{"formula": "ordered SnPbS0.5SeTe0.5", "sg": "Pmmm", "xc": "DFT (LDA)", "remark": "doubtful: the cell and its end members may not have kept one structure", "energy of mixing from Pb4SSe2Te and Sn4SSe2Te in the Pmmm structure [meV/atom]": 3.864}